DFT results

| crystal | space group | system | method | remark | result |
|---|---|---|---|---|---|
| a-InGaZnO (In:Ga:Zn = 1:2:1) | - | O atom (bonded to 1 In, 2 Ga and 1 Zn; 3.49 Å from the defect) at interstitial H (charge -1; as H on metal; nearest metals Ga at 1.6 Å, Ga at 1.8 Å, Ga at 2.8 Å, In at 3.0 Å and Ga at 3.2 Å) | r2SCAN meta-GGA | not checked against measurements; a learned potential made the glass; usually not the lowest form at this charge; without the cell's charged background, about 0.2 eV higher per unit of positive charge; with the core hole its sign may differ | O 1s BE shift (initial state only) vs. mean O BE of the defect-free film -0.04 eV; initial-state O 1s core-level binding energy shift relative to the same atom in the defect-free structure -0.14 eV |
| amorphous Ga-Zn oxide (Ga:Zn = 1:2) | - | Zn atom (bonded to 4 O; 3.27 Å from the defect) at an O vacancy with one H 3.9 Å away (charge -1; as H on metal; the missing O was bonded to 4 Zn; the metals nearest to the vacant site are Zn at 1.6 Å, Zn at 1.8 Å, Zn at 1.9 Å, Zn at 2.1 Å and Zn at 2.9 Å) | HSE06 on r2SCAN geometries | such values missed their lab check; a learned potential made the glass; it may ionize in a larger cell; metals trap two of the electrons, and in HSE06 such forms are almost never as stable as charge +1 | ⁶⁷Zn quadrupole coupling constant (C_Q) -8.3 MHz |
| wurtzite ZnO | P63mc | Ag on the Zn site adjacent to a H interstitial, charge +1, spin 1/2, about Cs symmetry, nucleus: Zn with 4 O at 1.94 to 2.01 Å, 3.03 Å from the atom with the most spin, mean of 2 alike | HSE06 hybrid DFT | sensitive to the k-mesh; the sign means little, as η is near 1 | ⁶⁷Zn electric quadrupole coupling e²qQ/h 9.72 MHz; asymmetry of the EFG tensor 0.98 |
| In-Ga-O in the amorphous phase (In:Ga at. ratio 1:1) | - | In atom (bonded to 5 O; 3.78 Å from the defect) at an O vacancy holding one H (charge +1; as H on metal; the missing O was bonded to 3 Ga; nearest metals Ga at 1.7 Å, Ga at 2.0 Å, Ga at 2.3 Å, Ga at 3.3 Å and In at 3.5 Å) | LAK on r2SCAN geometries | such values missed their lab check, which had only other elements; a learned potential made the glass | ¹¹⁵In nuclear quadrupole coupling constant (C_Q) -157 MHz |
| wurtzite Al0.67Sc0.33N(0001) thin-film capacitor with its top and bottom Pt(111) electrodes shorted together | - | 8 cation planes thick, ordered alloy with zigzag chains of the rarer cation, fcc Pt strained to fit the film, single domain, with 1/3 O added for each outermost cation at its top interface, polarized toward the top interface, planes counted from the interface that the polarization points away from | r2SCAN+rVV10 | not checked against measurements; an interface reacted | LDOS at EF (cation plane 1) 0.022 per eV per cation; LDOS at EF (cation plane 2) 0.0035 per eV per cation; LDOS at EF (cation plane 3) 0.00036 per eV per cation; LDOS at EF (cation plane 4) 8.1e-05 per eV per cation; LDOS at EF (cation plane 5) 6.3e-05 per eV per cation; LDOS at EF (cation plane 6) 0.00023 per eV per cation |
| a-InGaZnO (In:Ga:Zn = 2:1:2) | - | O atom (bonded to 2 In and 1 Zn; 2.98 Å from the defect) at an O vacancy holding one H (charge -1; as H on metal; the missing O was bonded to 3 In and 1 Zn; nearest metals In at 1.8 Å, In at 2.2 Å, Zn at 2.2 Å, In at 2.3 Å and Zn at 3.7 Å) | LAK on r2SCAN geometries | such values missed their lab check; a learned potential made the glass; it may ionize in a larger cell; metals trap two of the electrons, and in HSE06 such forms are almost never as stable as charge +1 | ¹⁷O quadrupole coupling C_Q (eQV_zz/h) 3.72 MHz |
| NiAl | Pm-3m | [221] tensile deformation with full transverse and shear relaxation | r2SCAN meta-GGA | - | separation of the nickel–aluminum neighbours most extended by the load at 0% applied tensile strain 2.477 angstrom; separation of the nickel–aluminum neighbours most extended by the load at 1% applied tensile strain 2.497 angstrom; separation of the nickel–aluminum neighbours most extended by the load at 2.5% applied tensile strain 2.527 angstrom; separation of the nickel–aluminum neighbours most extended by the load at 5% applied tensile strain 2.579 angstrom; separation of the nickel–aluminum neighbours most extended by the load at 7.5% applied tensile strain 2.633 angstrom |
| dissociation step *HCOOH → *HCO + *OH on Cl/Ru(0001) with 5.9 Cl atoms per nm² already on the surface | - | periodic surface cell of 1.02 square nanometres | r2SCAN+rVV10//rev-vdW-DF2 | not checked against measurements | reaction energy relative to isolated adsorbed species, without coadsorbate interactions 0.14 eV |